DFT results

crystal & symmetry & case & functional & remark & result \\
\hline
IrCoGa2 & P4/mmm, No. 123 & (110) face, d_slab = 4.2 Å & r²SCAN+rVV10 & - & density of states within about 0.2 eV of the Fermi level 0.517 states/eV per atom; spin polarisation near the Fermi level -6.66 %; largest spin moment on one atom 1.647 μB \\
Ti5Ge2Sb & I4/mcm, No. 140 & neutral missing Sb atom, simulation box of 32 atoms & r2SCAN & - & density of states within about 0.4 eV of the Fermi level 1.064 states/eV per atom \\
K2TiNbO6 & P4mm, No. 99 & - & vdW-DF-cx & - & density of states within about 0.4 eV of the Fermi level 0.462 states/eV per atom; largest spin moment on one atom 0.001 μB \\
Co4InS8 & F-43m, No. 216 & neutral Co on the S site (3-fold site), simulation box of 26 atoms & r2SCAN & - & mean outward shift of the defect site's first shell of neighbours 0.049 Å; largest shift of a host atom 0.051 Å \\
HgMoO4 & C2/c & neutral Hg vacancy, 24-atom cell & r2SCAN & doubtful: the moment doesn't fit the electron count, so bands are partly filled on this k-mesh & net spin moment of the cell 1.287 μB; largest spin moment on one atom 0.480 μB \\
CaMgAl & C2/m, No. 12 & neutral missing Al atom, simulation box of 36 atoms & HSE12s & - & density of states within about 0.4 eV of the Fermi level 0.463 states/eV per atom \\
Ti4Ag3 & I4/mmm, No. 139 & (110) face, d_slab = 10.2 Å & BEEF-vdW & - & density of states within about 0.2 eV of the Fermi level 1.245 states/eV per atom \\
Cu2HgSnSeS3 & Cm & - & r2SCAN & - & energy of mixing from Cu2HgSnSe4 and Cu2HgSnS4 in the I-42m structure 2.577 meV/atom \\